{"formula": "Ta3TiMn8In4", "sg": "Pm-3m", "xc": "GGA-PBEsol", "net magnetization [μB/atom]": 0.55}